{"formula": "gas-phase dissociative ionization e⁻ + ZnMe(SiCl3) → Zn(SiCl3) + CH3⁺ + 2 e⁻", "xc": "PBE0-D3(BJ)//ωB97X-D3(BJ)", "remark": "not checked against measurements", "thermochemical threshold E_th(0 K) [eV]": 12.90}
{"formula": "gas-phase dissociative electron attachment e⁻ + CH2NMe2 → NMe2⁻ + CH2", "case": "parent molecule: dimethylaminomethyl radical", "xc": "PBE0-D3(BJ)//ωB97X-D3(BJ)", "remark": "not checked against measurements", "thermochemical threshold E_th(0 K) [eV]": 3.67}
{"formula": "polar dissociation of an isolated HN3 molecule to N2⁺ and NH⁻ by electron impact", "case": "parent molecule: hydrazoic acid", "xc": "B2GP-PLYP-D3(BJ)//ωB97X-D3(BJ)", "remark": "not checked against measurements", "thermochemical threshold E_th(0 K) [eV]": 16.01}
{"formula": "gas-phase dissociative electron attachment e⁻ + TeCl(OEt) → TeCl + OEt⁻", "xc": "ωB97M-V//ωB97X-D3(BJ)", "remark": "not checked against measurements", "thermochemical threshold E_th(0 K) [eV]": 0.59}
{"formula": "gas-phase dissociative electron attachment e⁻ + HMe-amd → CH3NHC(CH3)NCH2 + H⁻", "case": "parent molecule: N,N'-dimethylacetamidine", "xc": "CCSD(T)//ωB97X-D3(BJ)", "remark": "not checked against measurements", "thermochemical threshold E_th(0 K) [eV]": 2.99}
{"formula": "gas-phase dissociative electron attachment e⁻ + Cu(acac)(OH2) → Cu(OH2)⁻ (as loosely held pieces) + acac", "case": "acac: acetylacetonato", "xc": "r²SCAN-D4//ωB97X-D3(BJ)", "remark": "not checked against measurements", "thermochemical threshold E_th(0 K) [eV]": 2.56}
{"formula": "gas-phase dissociative ionization e⁻ + SbMe2(NCO) → SbMe(NCO)⁺ + CH3 + 2 e⁻", "xc": "B2GP-PLYP-D3(BJ)//ωB97X-D3(BJ)", "remark": "not checked against measurements", "thermochemical threshold E_th(0 K) [eV]": 10.20}
{"formula": "gas-phase dissociative ionization e⁻ + SeMe(SMe) → Se(SMe)⁺ + CH3 + 2 e⁻", "xc": "CCSD(T)//ωB97X-D3(BJ)", "remark": "not checked against measurements; spin-contaminated", "thermochemical threshold E_th(0 K) [eV]": 10.73}
{"formula": "the gas-phase ion-pair formation e⁻ + TaCl2(OEt) → TaCl2⁻ + OEt⁺ (rearranged) + e⁻", "xc": "B2GP-PLYP-D3(BJ)//ωB97X-D3(BJ)", "remark": "not checked against measurements; a ground state's spin is unsure", "thermochemical threshold E_th(0 K) [eV]": 9.94}
{"formula": "RuCl2⁺ + F + 2e⁻ channel in electron ionization of gaseous RuFCl2", "xc": "r²SCAN-D4//ωB97X-D3(BJ)", "remark": "not checked against measurements", "thermochemical threshold E_th(0 K) [eV]": 13.13}
{"formula": "Cl atom elimination from SbOCl3 upon gas-phase electron capture to leave the SbOCl2⁻ anion", "xc": "PBE0-D3(BJ)//ωB97X-D3(BJ)", "remark": "not checked against measurements", "thermochemical threshold E_th(0 K) [eV]": -1.36}
{"formula": "gas-phase dissociative ionization e⁻ + ZnEt(OMe) → ZnEt + OCH3⁺ (rearranged) + 2 e⁻", "xc": "B2GP-PLYP-D3(BJ)//ωB97X-D3(BJ)", "remark": "not checked against measurements", "thermochemical threshold E_th(0 K) [eV]": 10.84}
{"formula": "gas-phase dissociative electron attachment e⁻ + GeCl2(NMe2)2 → GeCl2(NMe2)⁻ + NMe2", "xc": "B2GP-PLYP-D3(BJ)//ωB97X-D3(BJ)", "remark": "not checked against measurements", "thermochemical threshold E_th(0 K) [eV]": 0.07}
{"formula": "gas-phase dissociative electron attachment e⁻ + MoCl3(PMe3) → MoCl2(PMe3)⁻ + Cl", "xc": "B2GP-PLYP-D3(BJ)//ωB97X-D3(BJ)", "remark": "not checked against measurements; a ground state's spin is unsure", "thermochemical threshold E_th(0 K) [eV]": 2.87}
{"formula": "gas-phase dissociative ionization e⁻ + CrO2H(OiPr) → CrO2(OiPr) + H⁺ + 2 e⁻", "xc": "r²SCAN-D4//ωB97X-D3(BJ)", "remark": "not checked against measurements; the double hybrid and the other functionals disagree", "thermochemical threshold E_th(0 K) [eV]": 16.06}
{"formula": "the gas-phase dissociative electron attachment e⁻ + Te(SiH3)Cl → TeCl + SiH3⁻", "xc": "PBE0-D3(BJ)//ωB97X-D3(BJ)", "remark": "not checked against measurements", "thermochemical threshold E_th(0 K) [eV]": 1.18}
{"formula": "CF⁺ + C + 2e⁻ channel in electron ionization of gaseous C2F", "case": "parent molecule: fluoroethynyl radical", "xc": "B2GP-PLYP-D3(BJ)//ωB97X-D3(BJ)", "remark": "not checked against measurements", "thermochemical threshold E_th(0 K) [eV]": 14.36}
{"formula": "gas-phase dissociative electron attachment e⁻ + PH2(iPr) → PH2⁻ + iPr", "xc": "CCSD(T)//ωB97X-D3(BJ)", "remark": "not checked against measurements", "thermochemical threshold E_th(0 K) [eV]": 1.62}
{"formula": "gas-phase dissociative ionization e⁻ + Cu(thd) → Cu + thd⁺ (rearranged) + 2 e⁻", "case": "thd: 2,2,6,6-tetramethyl-3,5-heptanedionato", "xc": "PBE0-D3(BJ)//ωB97X-D3(BJ)", "remark": "not checked against measurements", "thermochemical threshold E_th(0 K) [eV]": 9.38}
{"formula": "gas-phase dissociative ionization e⁻ + InMeI2 → InMeI + I⁺ + 2 e⁻", "xc": "r²SCAN-D4//ωB97X-D3(BJ)", "remark": "not checked against measurements", "thermochemical threshold E_th(0 K) [eV]": 13.15}
{"formula": "gas-phase dissociative ionization e⁻ + Rh(hfac)(C2H4) → Rh(C2H4) + hfac⁺ (rearranged) + 2 e⁻", "case": "hfac: hexafluoroacetylacetonato", "xc": "PBE0-D3(BJ)//ωB97X-D3(BJ)", "remark": "not checked against measurements", "thermochemical threshold E_th(0 K) [eV]": 13.75}
{"formula": "the gas-phase dissociative electron attachment e⁻ + HfCp(OH) → Hf(OH)⁻ + Cp", "xc": "B2GP-PLYP-D3(BJ)//ωB97X-D3(BJ)", "remark": "not checked against measurements", "thermochemical threshold E_th(0 K) [eV]": 4.54}
{"formula": "gas-phase ion-pair formation e⁻ + InMe2(Me-amd) → InMe(Me-amd)⁺ + CH3⁻ + e⁻", "case": "Me-amd: N,N'-dimethylacetamidinato", "xc": "B2GP-PLYP-D3(BJ)//ωB97X-D3(BJ)", "remark": "not checked against measurements", "thermochemical threshold E_th(0 K) [eV]": 8.14}
{"formula": "the gas-phase dissociative ionization e⁻ + ScH3 → ScH2 + H⁺ + 2 e⁻", "xc": "B2GP-PLYP-D3(BJ)//ωB97X-D3(BJ)", "remark": "not checked against measurements", "thermochemical threshold E_th(0 K) [eV]": 16.52}
{"formula": "Mn(CO)2⁺ + H + 2e⁻ channel in electron ionization of gaseous MnH(CO)2", "xc": "ωB97M-V//ωB97X-D3(BJ)", "remark": "not checked against measurements; a ground state's spin is unsure", "thermochemical threshold E_th(0 K) [eV]": 8.90}
{"formula": "SO⁺ + Cl + 2e⁻ channel in electron ionization of gaseous SOCl", "xc": "ωB97M-V//ωB97X-D3(BJ)", "remark": "not checked against measurements", "thermochemical threshold E_th(0 K) [eV]": 12.67}
{"formula": "gas-phase dissociative ionization e⁻ + InMe2(dmp) → InMe2 + dmp⁺ (rearranged) + 2 e⁻", "case": "dmp: 3-dimethylaminopropyl", "xc": "PBE0-D3(BJ)//ωB97X-D3(BJ)", "remark": "not checked against measurements", "thermochemical threshold E_th(0 K) [eV]": 8.12}
{"formula": "gas-phase dissociative electron attachment e⁻ + NEt3 → CH3CH2N(CH2CH2)CH2CH3 + H⁻", "case": "parent molecule: triethylamine", "xc": "ωB97M-V//ωB97X-D3(BJ)", "remark": "not checked against measurements", "thermochemical threshold E_th(0 K) [eV]": 3.51}
{"formula": "dissociative ionization of gaseous C2F3Cl to CFCl⁺ + CF2 + 2e⁻ by electron impact", "case": "parent molecule: chlorotrifluoroethylene", "xc": "PBE0-D3(BJ)//ωB97X-D3(BJ)", "thermochemical threshold E_th(0 K) [eV]": 13.75}
{"formula": "H atom elimination from FeH(CO)4 upon gas-phase electron capture to leave the Fe(CO)4⁻ anion", "xc": "PBE0-D3(BJ)//ωB97X-D3(BJ)", "remark": "not checked against measurements", "thermochemical threshold E_th(0 K) [eV]": 0.28}
{"formula": "the gas-phase dissociative electron attachment e⁻ + InH2(SMe) → InH(SMe)⁻ + H", "xc": "ωB97M-V//ωB97X-D3(BJ)", "remark": "not checked against measurements", "thermochemical threshold E_th(0 K) [eV]": 1.08}
{"formula": "gas-phase ion-pair dissociation e⁻ + TaFCl → TaCl⁺ + F⁻ + e⁻", "xc": "CCSD(T)//ωB97X-D3(BJ)", "remark": "not checked against measurements; a ground state's spin is unsure", "thermochemical threshold E_th(0 K) [eV]": 10.78}